First-principles data

1. Y6AsN2S2 in C2/m, (110)-oriented surface, 10.6 Å thin film: HSE06 hybrid DFT calculated band-gap energy 0.00 eV
2. SnGe4Si in I-4m2, (100) surface, 4.1 Å film, hydrogen-capped: HSE06 hybrid DFT calculated band-gap energy 2.23 eV
3. AlGaCu in P4/nmm, (100)-oriented surface, 16.3 Å thin film: r2SCAN meta-GGA calculated band-gap energy 0.00 eV
4. YSn2 in Fddd: DFT (PBEsol) calculated band-gap energy 0.00 eV
5. Ir4Ag2Ni in Cm: BLYP calculated band-gap energy 0.00 eV
6. gamma-CuI in F-43m, (110) surface, 10.5 Å film: HSE06 hybrid DFT calculated band-gap energy 2.93 eV; vs measured: bulk CuI (γ, F-43m): band gap = 3.1 eV (direct)
7. AlZn2CaSi, (100) slab, t_film ≈ 12 Å, surface ∥ parent {100}_tet, Li replacing the outermost Ca: HSE06 hybrid DFT calculated band-gap energy 0.00 eV
8. Sn2Si5 in C2/m: HSE06 hybrid DFT calculated band-gap energy 0.61 eV
9. Pt3HfS8 in C2/m, 2D sheet, 2 ML: HISS calculated band-gap energy 2.27 eV
10. PH4Br in P4/nmm, 2D sheet, 3 ML: PBEsol+D3(BJ) calculated band-gap energy 3.95 eV
11. Sn2SeTe in I4_1/amd: v2-sregTM calculated band-gap energy 0.00 eV
12. YCuIn in P-62m, (10-10) surface, 19.3 Å film: HISS calculated band-gap energy 0.00 eV